r²SCAN predicts that a Ga atom (bonded to 5 O; 3.79 Å from the defect) at interstitial H (charge -1; as H on metal; nearest metals Ga at 1.6 Å, In at 1.9 Å, Ga at 2.9 Å, In at 3.3 Å and Ga at 3.4 Å) in a-InGaZnO (In:Ga:Zn = 2:3:1) (remark: not checked against measurements; a learned potential made the glass; usually not the lowest form at this charge; includes a lasting rearrangement of the glass; without the cell's charged background, about 0.2 eV higher per unit of positive charge; with the core hole its sign may differ) has an initial-state ΔBE(Ga 1s) vs. the Ga mean in the defect-free film of 0.11 eV and a ΔE$_B$(Ga 1s, initial state) with respect to the same site in the defect-free cell of 0.22 eV. r²SCAN gives a Ga atom (bonded to 4 O; 2.79 Å from the defect) at interstitial H (charge +1; as a hydroxyl; nearest metals Zn at 2.4 Å, Ga at 2.4 Å, Ga at 2.6 Å, Zn at 2.6 Å and Ga at 2.8 Å) in a-GaZnO (Ga:Zn = 2:1) (remark: not checked against measurements; a learned potential made the glass; includes a lasting rearrangement of the glass; without the cell's charged background, about 0.2 eV higher per unit of positive charge; with the core hole its sign may differ) an initial-state ΔBE(Ga 1s) vs. the Ga mean in the defect-free film of 0.32 eV and a ΔE$_B$(Ga 1s, initial state) with respect to the same site in the defect-free cell of -0.02 eV. r²SCAN predicts that a Ga atom (with a share of the trapped electrons; neighbours O at 1.89, 1.91 and 1.96 Å; nearest metal Ga at 2.50 Å; 1.57 Å from the defect) at an O vacancy (charge 0; the missing O was bonded to 3 Ga; nearest metals Ga at 1.6 Å, Ga at 1.6 Å, Ga at 2.9 Å, Zn at 3.7 Å and Ga at 3.7 Å) in a-GaZnO (Ga:Zn = 5:1) (remark: not checked against measurements; a learned potential made the glass; with the core hole its sign may differ) has an initial-state ΔBE(Ga 1s) vs. the Ga mean in the defect-free film of -0.46 eV and a ΔE$_B$(Ga 1s, initial state) with respect to the same site in the defect-free cell of -0.51 eV. r²SCAN gives a Ga atom (bonded to 5 O; 2.54 Å from the defect) at an O vacancy (charge +2; the missing O was bonded to 2 In and 1 Ga; nearest metals Ga at 2.2 Å, In at 2.5 Å, Ga at 2.5 Å, In at 2.9 Å and In at 3.5 Å) in a-InGaO (In:Ga = 1:2) (remark: not checked against measurements; a learned potential made the glass; without the cell's charged background, about 0.2 eV higher per unit of positive charge; with the core hole its sign may differ) an initial-state ΔBE(Ga 1s) vs. the Ga mean in the defect-free film of -0.30 eV and a ΔE$_B$(Ga 1s, initial state) with respect to the same site in the defect-free cell of -0.09 eV. r²SCAN predicts that a Ga atom (bonded to 5 O; 3.41 Å from the defect) at interstitial H (charge -1; as a hydroxyl; nearest metals In at 2.5 Å, Ga at 2.6 Å, Ga at 2.6 Å, In at 3.0 Å and Ga at 3.2 Å) in a-InGaO (In:Ga = 1:5) (remark: not checked against measurements; a learned potential made the glass; metals trap two of the electrons, and in HSE06 such forms are almost never as stable as charge +1; without the cell's charged background, about 0.2 eV higher per unit of positive charge; with the core hole its sign may differ) has an initial-state ΔBE(Ga 1s) vs. the Ga mean in the defect-free film of 0.04 eV and a ΔE$_B$(Ga 1s, initial state) with respect to the same site in the defect-free cell of -0.13 eV. r²SCAN gives a Ga atom (bonded to 6 O; 3.46 Å from the defect) at an O vacancy holding one H (charge -1; as H on metal; the missing O was bonded to 3 Ga; nearest metals Ga at 1.5 Å, Ga at 1.7 Å, Ga at 2.0 Å, Ga at 3.1 Å and Ga at 3.3 Å) in am-Ga$_2$O$_3$ (remark: not checked against measurements; a learned potential made the glass; metals trap two of the electrons; without the cell's charged background, about 0.2 eV higher per unit of positive charge; with the core hole its sign may differ) an initial-state ΔBE(Ga 1s) vs. the Ga mean in the defect-free film of -0.72 eV and a ΔE$_B$(Ga 1s, initial state) with respect to the same site in the defect-free cell of -0.17 eV. r²SCAN gives a Ga atom (neighbours O at 1.80, 1.83 and 1.83 Å; H at 1.70 Å; nearest metal Zn at 3.16 Å; 1.7 Å from the defect) at an O vacancy holding one H (charge +1; as H on metal; the missing O was bonded to 1 In, 1 Ga and 1 Zn; nearest metals Ga at 1.9 Å, Zn at 1.9 Å, In at 2.2 Å, Ga at 3.5 Å and Ga at 3.5 Å) in amorphous InGaZnO$_4$ cooled from the melt at 3 K/ps (remark: not checked against measurements; a learned potential made the glass; without the cell's charged background, about 0.2 eV higher per unit of positive charge; with the core hole its sign may differ) an initial-state ΔBE(Ga 1s) vs. the Ga mean in the defect-free film of 0.81 eV and a ΔE$_B$(Ga 1s, initial state) with respect to the same site in the defect-free cell of 0.72 eV. r²SCAN predicts that a Ga atom (bonded to 4 O; to 5 O without the defect; 2.52 Å from the defect) at an O vacancy (charge 0; the missing O was bonded to 1 In and 2 Ga; nearest metals In at 1.5 Å, Ga at 1.8 Å, Ga at 2.5 Å, Ga at 3.0 Å and Ga at 3.6 Å) in a-InGaO (In:Ga = 1:1) (remark: not checked against measurements; a learned potential made the glass; with the core hole its sign may differ) has an initial-state ΔBE(Ga 1s) vs. the Ga mean in the defect-free film of 0.49 eV and a ΔE$_B$(Ga 1s, initial state) with respect to the same site in the defect-free cell of 0.38 eV.